DFT results

near-interface V_O, SiO₂ on Si-strained Si₀.₇₅Ge₀.₂₅(110), 2.6 Å into the amorphous SiO2 from interface 2, at a site bonded to 2 Si | HISS (remark: one site in one model; the carrier is trapped on other atoms nearby; its rebonding leaves an atom further out short of a bond; the same calculation in HSE06 missed its lab check) | effective electron correlation energy, U_eff, of the defect in charge state +1 -1.14 eV
oxygen interstitial close to the amorphous Al₂O₃/amorphous SiO₂ interface, 0.9 Å into the amorphous Al2O3 from interface 2, bonded to 4 Al at charge +2, bonded to 4 Al at charge -2 | hybrid DFT (HSE06) (remark: one site in one model; the defect moves or rebonds away from this site; not converged with the cell's size; a charge may be bound only by the small cell; this method missed its lab check) | effective electron correlation energy, U_eff, of the defect in charge state 0 1.48 eV
interstitial B near the interface of SiO2 on Si(001) (model 2), 0.6 Å into the Si from interface 1, bonded to 2 O + 1 Si at charge +1, bonded to 2 O + 1 Si at charge -1 | HISS (remark: one site in one model; includes a wider rearrangement of the stack; not converged with the cell's size; the same calculation in HSE06 missed its lab check) | effective electron correlation energy, U_eff, of the defect in charge state 0 1.02 eV
an O vacancy near the interface of GeO2 on Ge(001), 4.8 Å into the amorphous GeO2 from interface 1, at a site bonded to 2 Ge | TASK (remark: one site in one model; not converged with the cell's size; the same calculation in HSE06 missed its lab check) | effective electron correlation energy, U_eff, of the defect in charge state +1 1.07 eV
near-interface V_Ga, fully strained (pseudomorphic) Al₀.₂₅Ga₀.₇₅N on GaN(0001), 6.2 Å into the GaN from interface 1, the Ga face, (0001), of GaN against Al0.25Ga0.75N, at a site bonded to 4 N | HISS (remark: one site in one model; the defect moves or rebonds away from this site; the same calculation in HSE06 missed its lab check) | effective electron correlation energy, U_eff, of the defect in charge state +3 0.67 eV
a Mo vacancy near the interface of amorphous SiO2 on monolayer MoS2, 3.1 Å into the monolayer MoS2 from interface 1, at a site bonded to 6 S | HSE06+D3(BJ) (remark: one site in one model; includes a wider rearrangement of the stack; the carrier is trapped on other atoms nearby; a broken-symmetry spin state; this method missed its lab check) | effective electron correlation energy, U_eff, of the defect in charge state 0 0.97 eV | effective electron correlation energy, U_eff, of the defect in charge state -1 0.27 eV
indium substituting for hafnium near the interface of amorphous HfO₂ on amorphous InGaZn₄O₇, 6.0 Å into the amorphous HfO2 from interface 2, at a site bonded to 6 O | HISS (remark: one site in one model; involves a charge at which the stack's own anions bond to each other; the same calculation in HSE06 missed its lab check) | effective electron correlation energy, U_eff, of the defect in charge state 0 -0.76 eV
interstitial O near the interface of amorphous La2O3 on amorphous SiO2, 4.4 Å into the amorphous La2O3 from interface 1, bonded to 2 La + 1 Si at charge +2, bonded to 2 La + 1 Si at charge -2 | hybrid DFT (HSE06) (remark: one site in one model; includes a wider rearrangement of the stack; the defect moves or rebonds away from this site; not converged with the cell's size; its depth differs with its charge; this method missed its lab check) | effective electron correlation energy, U_eff, of the defect in charge state +1 -1.19 eV | effective electron correlation energy, U_eff, of the defect in charge state 0 1.73 eV
Ge on Hf's site near the interface of monoclinic HfO2(001) on amorphous SiO2, 0.5 Å into the monoclinic HfO2 from interface 2, at a site bonded to 7 O | TASK (remark: one site in one model; includes a wider rearrangement of the stack; the same calculation in HSE06 missed its lab check) | effective electron correlation energy, U_eff, of the defect in charge state 0 4.43 eV
H interstitial near the o-Hf₀.₅Zr₀.₅O₂(100)/a-Al₂O₃ interface, 1.4 Å into the orthorhombic Hf0.5Zr0.5O2 from interface 1, bonded to 1 O + 1 Zr at charge +1, bonded to 2 Hf + 1 Zr at charge -2 | HISS (remark: one site in one model; the H stays a proton, with its electrons on the stack's own atoms; the same calculation in HSE06 missed its lab check) | effective electron correlation energy, U_eff, of the defect in charge state 0 -2.93 eV | effective electron correlation energy, U_eff, of the defect in charge state -1 3.48 eV
H_i near HfO₂/In-terminated InAs(001), 4.7 Å into the amorphous HfO2 from interface 2, the lower cation-terminated (001) face of InAs against HfO2, bonded to 1 O at charge +1, bonded to 2 Hf at charge -1 | TASK (remark: one site in one model; the same calculation in HSE06 missed its lab check) | effective electron correlation energy, U_eff, of the defect in charge state 0 -3.97 eV
N-on-C substitutional center near the interface of SiO₂ with the polar basal planes of 4H-SiC, 3.9 Å into the 4H-SiC from interface 1, the Si face, (0001), of 4H-SiC against SiO2, at a site bonded to 4 Si | TASK (remark: one site in one model; a charge may be bound only by the small cell; the same calculation in HSE06 missed its lab check) | effective electron correlation energy, U_eff, of the defect in charge state 0 -0.54 eV
N substituting for O near the SiO₂/GaN interfaces on both polar faces, 2.6 Å into the amorphous SiO2 from interface 2, the N face, (000-1), of GaN against SiO2, at a site bonded to 2 Si | HISS (remark: one site in one model; the same calculation in HSE06 missed its lab check) | effective electron correlation energy, U_eff, of the defect in charge state 0 1.21 eV
H_i close to the Si(001)–Al₂O₃ boundary, 0.5 Å into the amorphous Al2O3 from interface 1, the upper (001) face of Si against Al2O3, bonded to 1 O at charge +1, bonded to 1 Al at charge -1 | DFT (r2SCAN) (remark: one site in one model; its rebonding leaves an atom further out short of a bond; its depth differs with its charge; the same calculation in HSE06 missed its lab check) | effective electron correlation energy, U_eff, of the defect in charge state 0 0.09 eV
V_O defect in the interface region of a-La₂O₃ on a-HfO₂, 4.5 Å into the amorphous La2O3 from interface 2, at a site bonded to 4 La | DFT (r2SCAN) (remark: one site in one model; a lower electronic state wasn't relaxed; not converged with the cell's size; a lower structure may be missing; the same calculation in HSE06 missed its lab check) | effective electron correlation energy, U_eff, of the defect in charge state +1 0.91 eV
H_i near HfO₂/Ga-terminated GaAs(001), 2.5 Å into the GaAs from interface 2, the lower cation-terminated (001) face of GaAs against HfO2, bonded to 1 As at charge +1, bonded to 1 Ga at charge -1 | TASK (remark: one site in one model; the same calculation in HSE06 missed its lab check) | effective electron correlation energy, U_eff, of the defect in charge state 0 -0.92 eV
interstitial O near the interface of amorphous Al2O3 on amorphous In3GaZn2O8, 2.9 Å into the amorphous Al2O3 from interface 2, bonded to 2 Al + 1 In at charge +2, bonded to 2 Al + 1 Zn at charge -2 | TASK (remark: one site in one model; includes a wider rearrangement of the stack; the defect moves or rebonds away from this site; not converged with the cell's size; its depth differs with its charge; the same calculation in HSE06 missed its lab check) | effective electron correlation energy, U_eff, of the defect in charge state -1 -0.84 eV
zinc substituting for aluminum near the interface of amorphous Al₂O₃ on amorphous InGa₃Zn₂O₈, 2.0 Å into the amorphous Al2O3 from interface 2, at a site bonded to 4 O | hybrid DFT (HSE06) (remark: one site in one model; involves a charge at which the stack's own anions bond to each other; not converged with the cell's size; this method missed its lab check) | effective electron correlation energy, U_eff, of the defect in charge state 0 -0.10 eV
P substituting for In near the interface of Al₂O₃ with In-terminated InP(001), 0.9 Å into the InP from interface 1, the upper cation-terminated (001) face of InP against Al2O3, at a site bonded to 2 O + 2 P | DFT (r2SCAN) (remark: one site in one model; includes a wider rearrangement of the stack; not converged with the cell's size; the same calculation in HSE06 missed its lab check) | effective electron correlation energy, U_eff, of the defect in charge state -1 0.19 eV
O vacancy near the interface of amorphous Al₂O₃ on single-layer WSe₂, 2.1 Å into the amorphous Al2O3 from interface 1, at a site bonded to 3 Al | TASK (remark: one site in one model; not converged with the cell's size; a lower structure may be missing; the same calculation in HSE06 missed its lab check) | effective electron correlation energy, U_eff, of the defect in charge state +1 -0.94 eV
self-trapped holes (a peroxide at charge +2) in amorphous In-Zn oxide (In:Zn = 5:1), on atoms within a few Å of an O site at the top of the valence band, originally bonded to In at 2.16 Å, In at 2.16 Å, In at 2.25 Å, In at 2.49 Å | DD-PBE0 (remark: a learned potential made the glass; not checked against measurements, and a related check on crystals missed; a single hole may be bound too weakly; one site in one model) | effective electron correlation energy (U) -0.51 eV
interstitial O near the interface of amorphous Al2O3 on β-Ga2O3(-201), 4.2 Å into the β-Ga2O3 from interface 1, bonded to 2 O at charge +2, bonded to 3 Ga at charge -2 | HISS (remark: one site in one model; its depth differs with its charge; the same calculation in HSE06 missed its lab check) | effective electron correlation energy, U_eff, of the defect in charge state +1 0.76 eV | effective electron correlation energy, U_eff, of the defect in charge state 0 2.32 eV
interstitial H near the interface of pseudomorphic In0.5Ga0.5As on InP(001), 3.4 Å into the InP from interface 1, bonded to 1 P at charge +1, bonded to 1 In at charge -1 | DFT (r2SCAN) (remark: one site in one model; its depth differs with its charge; the same calculation in HSE06 missed its lab check) | effective electron correlation energy, U_eff, of the defect in charge state 0 -0.55 eV
O interstitial near the amorphous HfO₂/monolayer WS₂ interface, 0.1 Å into the monolayer WS2 from interface 1, bonded to 1 S at charge 0, bonded to 1 H + 1 Hf at charge -2 | HISS (remark: one site in one model; the defect moves or rebonds away from this site; the same calculation in HSE06 missed its lab check) | effective electron correlation energy, U_eff, of the defect in charge state -1 -1.62 eV
V_O near an interface of Hf₀.₅Zr₀.₅O₂/SiO₂/Si(001), 2.7 Å into the amorphous Hf0.5Zr0.5O2 from interface 2, the first interface of SiO2 with Hf0.5Zr0.5O2, at a site bonded to 1 Hf + 2 Zr | DFT (r2SCAN) (remark: one site in one model; includes a wider rearrangement of the stack; not converged with the cell's size; a lower structure may be missing; the same calculation in HSE06 missed its lab check) | effective electron correlation energy, U_eff, of the defect in charge state +1 -0.13 eV
N on O's site in amorphous In-Ga oxide (In:Ga = 1:5), at an O site originally bonded to Ga at 1.84 Å, Ga at 1.91 Å, Ga at 1.95 Å | HSE06 (relaxed in HSE06) (remark: a learned potential made the glass; not checked against measurements, and a related check on crystals missed; one site in one model) | effective electron correlation energy (U) 0.04 eV
Ga-site vacancy close to the HfO₂/GaN(0001) interface, 6.1 Å into the GaN from interface 1, the Ga face, (0001), of GaN against HfO2, at a site bonded to 4 N | hybrid DFT (HSE06) (remark: one site in one model; the defect moves or rebonds away from this site; this method missed its lab check) | effective electron correlation energy, U_eff, of the defect in charge state +3 0.82 eV
a Ga vacancy near the interface of pseudomorphic Al0.5Ga0.5N on GaN(0001), 1.0 Å into the Al0.5Ga0.5N from interface 2, the N face, (000-1), of GaN against Al0.5Ga0.5N, at a site bonded to 4 N | HISS (remark: one site in one model; a broken-symmetry spin state; the same calculation in HSE06 missed its lab check) | effective electron correlation energy, U_eff, of the defect in charge state 0 0.21 eV
nitrogen vacancy near the Si₃N₄/GaN(11̄00) interface, 1.6 Å into the GaN from interface 2, at a site bonded to 4 Ga | DFT (r2SCAN) (remark: one site in one model; the same calculation in HSE06 missed its lab check) | effective electron correlation energy, U_eff, of the defect in charge state 0 0.12 eV | effective electron correlation energy, U_eff, of the defect in charge state -1 1.09 eV
interstitial O in amorphous Ga2O3, at a site where it rests at charge 0 as a peroxide ion, with O bonded to Ga at 1.93 Å, Ga at 1.95 Å, and O bonded to Ga at 1.93 Å | hybrid DFT (HSE06) (remark: a learned potential made the glass; not checked against measurements, and a related check on crystals missed; a single hole may be bound too weakly; one site in one model; includes a lasting rearrangement of the glass) | effective electron correlation energy (U) -0.67 eV
interstitial H near the interface of amorphous Al2O3 on amorphous Si3N4, 2.4 Å into the amorphous Si3N4 from interface 2, bonded to 1 N at charge +1, bonded to 1 Si at charge -1 | hybrid DFT (HSE06) (remark: one site in one model; not converged with the cell's size; its depth differs with its charge; this method missed its lab check) | effective electron correlation energy, U_eff, of the defect in charge state 0 -3.83 eV
V_O near the interfaces of SiO₂ on polar-terminated Al₀.₂₅Ga₀.₇₅N, 1.0 Å into the amorphous SiO2 from interface 1, the metal face, (0001), of Al0.25Ga0.75N against SiO2, at a site bonded to 1 Al + 1 Si | hybrid DFT (HSE06) (remark: one site in one model; includes a wider rearrangement of the stack; this method missed its lab check) | effective electron correlation energy, U_eff, of the defect in charge state +1 -0.79 eV